DFT results

orthorhombic ordered Sr0.25Ca0.75Te (No. 65), (010) surface plane, top layer Ca2Te2, then SrCaTe2, from the bulk band edges
functional: r²SCAN+rVV10
electron affinity: 2.95 eV

orthorhombic Tl3Ni2F7 (No. 65)
functional: r²SCAN+U+rVV10
total magnetic moment per atom: 0.00 μB per atom

orthorhombic BaZn5 (No. 63), (100) surface plane, top layer BaZn, then Zn
functional: r2SCAN
work function Φ: 2.64 eV

NP-LaPtSn, (101) surface plane, top layer La, then LaPt
functional: r2SCAN
mean in-plane tensile surface stress: 0.4 N/m

beta-Si3N4 (P63/m), vacancy of N next to a vacancy of Si
functional: HSE06
metastable transition level ε(−/2−) measured from the VBM: 2.41 eV
metastable transition level ε(−/2−) measured down from the CBM: 3.37 eV
metastable transition level ε(2−/3−) measured from the VBM: 2.40 eV
metastable transition level ε(2−/3−) measured down from the CBM: 3.37 eV

orthorhombic AgCu2PS4 (No. 31), sulfur self-interstitial (S_i), growth conditions giving the lowest defect formation energy
functional: r²SCAN with HSE06 band edges
energy of formation for net charge +1 with the electron chemical potential at the VBM: 1.34 eV
energy of formation for net charge 0 with the electron chemical potential at the VBM: 1.99 eV
energy of formation for net charge -1 with the electron chemical potential at the VBM: 4.07 eV
energy of formation for net charge -2 with the electron chemical potential at the VBM: 5.84 eV

orthorhombic BeSiAsP (No. 24), vacant arsenic site (Va_As)
functional: HSE06
transition level ε(+/0) measured from the VBM: 0.84 eV
transition level ε(+/0) measured down from the CBM: 0.69 eV
transition level ε(0/−) measured from the VBM: 1.35 eV
transition level ε(0/−) measured down from the CBM: 0.18 eV

MnSnF4 (P-1), (001) surface, ending in Sn over 2 F, from the bulk band edges
functional: r²SCAN+U
VBM depth below vacuum: 5.77 eV

BaSiN2 (Cmce), Si vacancy
functional: r²SCAN with HSE06 band edges
unpaired-electron count n_unp at a net charge of -4: 0.00

rhombohedral Sb2Te3, tungsten interstitial (W_i), growth conditions giving the lowest defect formation energy
functional: r²SCAN+rVV10 with HSE06 band edges
remark: further charges may be stable
formation energy for EF in the middle of the band gap: 3.06 eV

triclinic ordered In0.5Ga1.5O3 (No. 2)
functional: r²SCAN with HSE06 band edges
p-type doping limit above the VBM: 0.97 eV

monoclinic U2Mo3Si4 (No. 14), (010) surface plane, top layer UMo, then Si
functional: r2SCAN
mean in-plane tensile surface stress: 2.1 N/m

tetragonal Ba2LaCu2TaO8 (No. 123), (103) surface plane, top layer half a layer of O, then O
functional: r2SCAN
atom-projected moment m of the Cu atoms closest to the surface: 0.48 Bohr magnetons

RbYbS2 (R-3m), (0001) surface, ending in half a plane of Rb over S
functional: r²SCAN+rVV10
work function Φ: 1.40 eV

Fe0.733Nb0.267B (Cmcm), random alloy
functional: r2SCAN
cell volume per atom: 9.2 Å³ per atom

ThPtIn (P-62m), (11-21) surface, ending in 2 Pt over 2 Th and, on the other side, ending in PtIn over Th
functional: r2SCAN
averaged surface energy E_surf: 1.23 J/m²
mean tensile surface stress τ (in-plane average): 1.9 N/m

rhombohedral ordered CdSe0.2S0.8 (No. 160), selenium-on-cadmium antisite (Se_Cd), Wyckoff site 3a, x = 0, y = 0, z = 0.8
functional: r²SCAN+rVV10 with HSE06 band edges
remark: further charges may be stable
unpaired-electron count n_unp at a net charge of +1: 1
unpaired-electron count n_unp at a net charge of 0: 0.00
unpaired-electron count n_unp at a net charge of -1: 1
unpaired-electron count n_unp at a net charge of -2: 0.00

AgF (P63/mmc), (10-11) surface, ending in half a plane of F over Ag, from the bulk band edges
functional: HSE06
VBM depth below vacuum: 7.31 eV

skippenite (Bi2TeSe2) (No. 166), vacant selenium site (Va_Se)
functional: DD-RSH-CAM
transition level ε(2+/0) measured from the VBM: 0.88 eV
transition level ε(2+/0) measured down from the CBM: 0.20 eV

orthorhombic SrAg2InGe (No. 44), (001) surface plane, top layer half a layer of Ag, then Sr
functional: r2SCAN
work function Φ: 3.34 eV

4H-SiC, silicon-site aluminum (Al_Si), 2b site (1/3, 2/3, 0.25)
functional: r²SCAN with HSE06 band edges
remark: further charges may be stable
transition level ε(0/−) measured from the VBM: 0.24 eV
transition level ε(0/−) measured down from the CBM: 2.90 eV
expt.: SiC (4H, P63mc): defect level above the valence band 197.9 meV (for Al, acceptor, hexagonal Si site, relies on gap of 3287 meV), defect level above the valence band 200 meV (for Al, shallow acceptor)

Cu5Zn2Ga2 (C2/m)
functional: r2SCAN
cell volume per atom: 13.2 Å³ per atom

Si2N2O (Cmc21), Sb migration by the interstitial mechanism, orthorhombic, charge -1
functional: r2SCAN
barrier to migration in the [0 0 1] direction: 0.80 eV

orthorhombic LaCoZn2 (No. 63), (100) surface plane, top layer LaCoZn2, then LaCoZn2
functional: r2SCAN
atom-projected moment m of the Co atoms closest to the surface: 0.86 Bohr magnetons